{"compound": "monoclinic zirconium dioxide", "space_group": "P2₁/c", "system": "Ga(Zr)–Al(Zr) complex, charge 0, atom: Ga with 5 O at 1.87 to 2.31 Å, part of the defect", "method": "r2SCAN", "ground-state Bader charge of Ga [e]": 1.97}
{"compound": "alpha-aluminum oxide", "system": "V(O)–Ga(Al) complex, charge -2, atom: Ga with 4 O at 2.13 to 2.73 Å and 3 Al at 2.33 to 2.65 Å, part of the defect", "method": "r2SCAN", "ground-state Bader charge of Ga [e]": -0.47}
{"compound": "clean β-Ga₂O₃(010) surface", "system": "surface Ga atom (bonded to 4 O; 1.8 Å below the adsorbate-free surface's top heavy atom) beside reacted Si2Cl6 (split into Cl4Si2 (on O) and 2 × Cl (on Ga)), adsorbed at a surface density of 0.73 × 10¹⁴ per cm²", "method": "r2SCAN on r2SCAN+rVV10 geometries", "remark": "the surface is metastable, as it has a lower form; other products may be lower", "ground-state Bader charge of Ga [e]": 1.92, "q_Bader(Ga) with the core hole (hole charge included) [e]": 2.26}
{"compound": "gallium arsenide", "system": "As(Ga)–As(Ga) complex, charge +2, atom: Ga with 4 As at 2.42 to 2.50 Å, 4.1 Å from the defect", "method": "r2SCAN", "ground-state Bader charge of Ga [e]": 0.67, "defect-induced change in the Bader charge on gallium [e]": 0.00}